Formula	Symmetry	Method	Result
Mg2BN2I	C2/c	PBEsol	transverse speed of sound in a polycrystal 3.018 km/s; elastic Debye temperature 395.8 K
Li2ZnGeTe4	I-42m	PBEsol	lowest optical phonon at the zone centre (negative if imaginary) 44.98 cm⁻¹